Simulation summary

Formula & Space group & Case & Theory & Remark & Result & lab value \\
\hline
pyrite palladium diselenide & - & $\mathrm{Cu_{Pd}}$, 1 in 8 & DFT (PBE) & - & density of electronic states g(E) within roughly 0.4 eV on either side of the Fermi level 0.560 states/eV per atom & - \\
monoclinic MoSeTe & No. 6 & - & rev-vdW-DF2 & - & density of electronic states g(E) within roughly 0.4 eV on either side of the Fermi level 0.356 states/eV per atom & - \\
trigonal ordered W$_{0.5}$Mo$_{0.5}$N & No. 156 & $\mathrm{Ta_{Mo}}$ (site 1 of 2), 25% Ta & DFT (PBE) & - & density of electronic states g(E) within roughly 0.4 eV on either side of the Fermi level 0.334 states/eV per atom & - \\
fcc ruthenium & - & - & SCAN & - & density of electronic states g(E) within roughly 0.4 eV on either side of the Fermi level 0.981 states/eV per atom & - \\
monoclinic Ta$_2$NbSe$_2$Te$_4$ & No. 8 & $\mathrm{Nb_{Te}}$[0] (site 2 of 4), 27-atom cell & PBE+D3(BJ) & - & density of electronic states g(E) within roughly 0.4 eV on either side of the Fermi level 0.464 states/eV per atom & - \\
trigonal InGa$_2$SbAs$_2$ & No. 156 & - & r2SCAN+rVV10 & doubtful & density of electronic states g(E) within roughly 0.4 eV on either side of the Fermi level 0.027 states/eV per atom & - \\
monoclinic HfTi$_2$NiSi$_4$ & No. 6 & $\mathrm{Mn_{Ti}}$ (8-fold site), 12.5% Mn & DFT (PBEsol) & - & density of electronic states g(E) within roughly 0.4 eV on either side of the Fermi level 0.566 states/eV per atom; electron spin polarization in an energy window around E$_F$ -0.06 %; total spin magnetic moment of the cell 1.735 μ_B; maximum site-projected spin moment 2.067 μ_B & - \\
tetragonal Mo$_3$B$_2$ & No. 127 & $\mathrm{C_{B}}$, 1 in 12 & r2SCAN meta-GGA & - & density of electronic states g(E) within roughly 0.4 eV on either side of the Fermi level 0.493 states/eV per atom & - \\
hexagonal Ti$_3$B$_2$Si & No. 194 & $\mathrm{N_{B}}$, 25% N & DFT (PBE) & - & density of electronic states g(E) within roughly 0.4 eV on either side of the Fermi level 0.480 states/eV per atom & - \\
LaTh3Zn2 & Fmm2 & - & r2SCAN meta-GGA & - & density of electronic states g(E) within roughly 0.4 eV on either side of the Fermi level 1.106 states/eV per atom & - \\
CaMgNi4 & F-43m & - & revTPSS & - & density of electronic states g(E) within roughly 0.4 eV on either side of the Fermi level 0.899 states/eV per atom & - \\
tetragonal Th$_2$Zn & No. 140 & - & r2SCAN meta-GGA & - & density of electronic states g(E) within roughly 0.4 eV on either side of the Fermi level 1.023 states/eV per atom & - \\
tetragonal Li$_2$Fe$_2$CS & No. 99 & $\mathrm{O_{i}}$[0], 24-atom cell & PBE+U & - & density of electronic states g(E) within roughly 0.4 eV on either side of the Fermi level 0.272 states/eV per atom & - \\
RuNiAl2 & P4/mmm & neutral Ru vacancy, under -3% of biaxial strain in the (001) plane, 32-atom cell & DFT (PBEsol) & - & density of electronic states g(E) within roughly 0.4 eV on either side of the Fermi level 0.462 states/eV per atom & - \\
delta-MoN & P63mc & O substituting for N (site 2 of 2), 1 in 16 & DFT (PBEsol) & - & density of electronic states g(E) within roughly 0.4 eV on either side of the Fermi level 0.381 states/eV per atom & - \\
copper & - & - & PW91 & - & density of electronic states g(E) within roughly 0.4 eV on either side of the Fermi level 0.321 states/eV per atom; polycrystalline shear modulus in the Voigt-Reuss-Hill approximation 53.83 GPa; aggregate Young's modulus Y (VRH) 144.4 GPa; elastic stiffness coefficient c$_{11}$ 187.4 GPa; elastic stiffness coefficient c$_{12}$ 134.5 GPa; elastic stiffness coefficient c$_{44}$ 86.32 GPa & shear modulus 45 GPa (291 K), Young's modulus 120 GPa (fcc), C11 168.4 GPa (single crystal, 300 K, adiabatic), C12 121.4 GPa (A1, single crystal, 298 K, adiabatic), C44 75.1 GPa (A1, single crystal, 298 K, adiabatic) \\
hexagonal ordered Ta$_{0.5}$Nb$_{0.5}$N & No. 187 & - & TPSS & - & density of electronic states g(E) within roughly 0.4 eV on either side of the Fermi level 0.193 states/eV per atom & - \\
CsCl-type LiHg & No. 221 & - & r2SCAN meta-GGA & - & density of electronic states g(E) within roughly 0.4 eV on either side of the Fermi level 0.300 states/eV per atom & - \\
AuGaAl & R-3m & Ag substituting for Au, 1 in 8 & DFT (PBEsol) & - & density of electronic states g(E) within roughly 0.4 eV on either side of the Fermi level 0.281 states/eV per atom & - \\
trigonal niobium digermanide & No. 153 & - & DFT (PBE) & doubtful: the average over energy may be far from the value at the Fermi level itself, and can even change the other way & density of electronic states g(E) within roughly 0.4 eV on either side of the Fermi level 0.365 states/eV per atom & - \\
Ca3LaSn2 & P-3m1 & - & DFT (PBEsol) & - & density of electronic states g(E) within roughly 0.4 eV on either side of the Fermi level 0.543 states/eV per atom & - \\
monoclinic CoNi$_3$Si$_4$ & No. 6 & $\mathrm{Al_{Ni}}$ (site 2 of 3), under +2% of biaxial strain in the (100) plane (on the ordered crystal's own axes), 16.7% Al & DFT (PBE) & - & density of electronic states g(E) within roughly 0.4 eV on either side of the Fermi level 0.335 states/eV per atom & - \\
TiMoS2Se2 & P-6m2 & neutral Mo-on-Ti antisite, 24-atom cell & GFN1-xTB (tight binding) & doubtful: it relaxed to a cell whose proportions differ from the given one's by over 8% & density of electronic states g(E) within roughly 0.4 eV on either side of the Fermi level 0.617 states/eV per atom & - \\
hexagonal TaWS$_4$ & No. 187 & $\mathrm{As_{S}}$ (next to 3 Ta), 1 in 16 & r2SCAN meta-GGA & - & density of electronic states g(E) within roughly 0.4 eV on either side of the Fermi level 0.340 states/eV per atom & - \\